CH$_3$CH$_2$I* → CH$_3$CHI* + H* on acac-precovered Mo(110) (2.3 acac/nm²), 1.75 nm² cell, acac: acetylacetonate
functional: harmonic transition-state theory on rev-vdW-DF2
remark: this method missed its lab check on clean surfaces' barriers; an adsorbed state may be short-lived; the layer has a lower arrangement that the search missed
log10 of the reverse reaction rate per site in s⁻¹ at unit coverages and 300 °C: 5.4

the reaction RuO3* → RuO2* + O* on Ru(0001) precovered with 15.7 Si per nm², 1.02 nm² cell
functional: harmonic transition-state theory on r2SCAN+rVV10//rev-vdW-DF2
remark: the same calculation in rev-vdW-DF2 missed its lab check on clean surfaces' barriers; the barrier may be far too high, as the path may not begin at the reactant's lowest pose; the layer is metastable; only an estimate, as no saddle converged
log10 of the reverse reaction rate per site in s⁻¹ at unit coverages and 300 °C: -1.9